Computed values

r²SCAN+rVV10 predicts that the etch step *NH + HCl(g) → Cl (on 2 W) + *NH-H (HCl splitting its H-Cl bond; once the site has reacted with 1 HCl) on bare tetragonal W2N(001), of the β-Mo2N type (1.46 nm² cell) (remark: the reference surface relaxed to a lower form; the saddle covers only a later part of the step; the surface is metastable, as it has a lower form) has an interatomic N-H distance in the activated complex (bond made by the reaction) of 1.19 Å, a Cl-H separation at the saddle point (bond broken in the reaction) of 3.00 Å and a lower bound for the TS imaginary mode (magnitude) of 436 1/cm.